DFT results

According to DFT-PBEsol, RbMo3S3 (rubidium molybdenum sulfide) in #176 has a formation enthalpy of -0.86 eV atom⁻¹. According to r²SCAN+rVV10, InAsSe in P21/m has a formation enthalpy of -0.43 eV atom⁻¹. According to DFT-r2SCAN, SrFe2AsP in #107 has a formation enthalpy of -0.71 eV atom⁻¹. According to DFT-r2SCAN, TcFe14Co intermetallic in #65 has a formation enthalpy of 0.01 eV atom⁻¹. At the DFT-r2SCAN level, InTa7O19 in P-6c2 shows a formation enthalpy of -2.96 eV atom⁻¹. At the r²SCAN+rVV10 level, InTe2Se in #11 shows a formation enthalpy of -0.29 eV atom⁻¹. According to DFT-r2SCAN, PrPdCd intermetallic in #189 has a formation enthalpy of -0.70 eV atom⁻¹. At the DFT-r2SCAN level, NbPt3 intermetallic in #59 shows a formation enthalpy of -0.72 eV atom⁻¹. At the DFT-r2SCAN level, Y2Ir2Ga intermetallic in #15 shows a formation enthalpy of -0.94 eV atom⁻¹. According to DFT-r2SCAN, Zn2GeS4 in #82 has a formation enthalpy of -0.71 eV atom⁻¹. According to DFT-r2SCAN, LuMg2SbO6 in #146 has a formation enthalpy of -2.74 eV atom⁻¹. According to r²SCAN+rVV10, ScTi2Sn intermetallic in #63 (treated as non-magnetic) has a formation enthalpy of -0.35 eV atom⁻¹. According to r²SCANh, Zn8Ge3Si4CP16 in #82 has a formation enthalpy of -0.27 eV atom⁻¹. According to r²SCAN+rVV10, In2SnBr6 (indium tin bromide) in #2 has a formation enthalpy of -0.83 eV atom⁻¹. According to DFT-r2SCAN, LaMg2Ni9 in R-3m has a formation enthalpy of -0.19 eV atom⁻¹. According to r²SCAN+U, Bi2CuFeO6 in P21/c has a formation enthalpy of -1.26 eV atom⁻¹. At the r²SCAN+rVV10 level, Os2Ge3 in P-4c2 shows a formation enthalpy of -0.06 eV atom⁻¹. At the r²SCAN+D4 level, YSbSe3 in #62 shows a formation enthalpy of -1.18 eV atom⁻¹. According to r²SCAN+rVV10, Na2Zn2Se3 (sodium zinc selenide) in #15 has a formation enthalpy of -1.02 eV atom⁻¹. According to r²SCAN+rVV10, Zr2NbGe2 (zirconium niobium germanide) in #127 has a formation enthalpy of -0.86 eV atom⁻¹. At the DFT-r2SCAN level, LuScN2 in R-3m shows a formation enthalpy of -2.08 eV atom⁻¹. At the DFT-r2SCAN level, Sr2Zn5Ga3 intermetallic in #115 shows a formation enthalpy of -0.35 eV atom⁻¹. At the DFT-r2SCAN level, RuNb15N16 in Fmm2 shows a formation enthalpy of -1.18 eV atom⁻¹. At the r²SCAN+rVV10 level, Ba9Ge4O in #87 shows a formation enthalpy of -0.95 eV atom⁻¹. At the r²SCAN+rVV10 level, Mg3VIn8Sn4As16 in Cm shows a formation enthalpy of -0.33 eV atom⁻¹. According to r²SCAN+rVV10, CdSnS in P21/m has a formation enthalpy of -0.21 eV atom⁻¹. At the DFT-r2SCAN level, TbCu2Ga3 intermetallic in #191 shows a formation enthalpy of -0.44 eV atom⁻¹. According to DFT-r2SCAN, AgZnGaTe3 in Cm has a formation enthalpy of -0.40 eV atom⁻¹. According to r²SCAN+rVV10, Ba7Al4Ge9 (barium aluminum germanide) in #42 has a formation enthalpy of -0.64 eV atom⁻¹. At the DFT-r2SCAN level, orthorhombic distrontium germanide shows a formation enthalpy of -0.65 eV atom⁻¹. According to DFT-r2SCAN, K2HfF6 (potassium hexafluorohafnate) in #225 has a formation enthalpy of -3.62 eV atom⁻¹. At the DFT-r2SCAN level, VCr2C (vanadium chromium carbide) in #63 shows a formation enthalpy of -0.10 eV atom⁻¹.